First-principles data

Task: estimate the transition-state theory on RPBE//r2SCAN+rVV10 result for the reaction Cl* + SiMe3* → SiMe3Cl (ligand's removal by a reducing agent's fragment; following SiMe3Cl → SiMe3* + Cl*; the grafted Si is bonded to three Ta of the surface) on clean (110) surface of Ta (surface cell area 1.23 nm²) (remark: not checked against measurements).
Answer: log10 of the rate constant of crossing the barrier in s⁻¹ (100 °C) -9.8, log10 of the rate constant of crossing the barrier in s⁻¹ (200 °C) -4.9, log10 of the rate constant of crossing the barrier in s⁻¹ (300 °C) -1.6 and log10 of the rate constant of crossing the barrier in s⁻¹ (400 °C) 0.7

Q: What does transition-state theory on RPBE//r2SCAN+rVV10 give for the reaction O-H* + SiMe2(OMe)2 → O-SiMe2(OMe)* + MeOH (first ligand exchange) on OH-terminated α-cristobalite SiO2(101) with 4.9 OH nm⁻² as single silanols (1.63 nm² surface cell) (remark: r2SCAN+rVV10 missed its lab check on barriers; a higher saddle may lie on the way)?
A: The log10 of the rate constant of crossing the barrier in s⁻¹ (from the adsorbed state, 100 °C) is -8.7.